First-principles data

1. SiI₃* dissociation to SiI₂* + I* at the (110) surface of molybdenum: optB88-vdW//rev-vdW-DF2 (remark: the same calculation in rev-vdW-DF2 missed its lab check; a reactant or product has no intact minimum; further bonds break past the saddle) forward barrier Ea,fwd, referenced to the adsorbed reactant 0.00 eV
2. CHCCHCHCC* → CCHCHCC* + CH* on Ru(101̄1): r2SCAN+rVV10//rev-vdW-DF2 (remark: the same calculation in rev-vdW-DF2 missed its lab check) forward barrier Ea,fwd, referenced to the adsorbed reactant 1.02 eV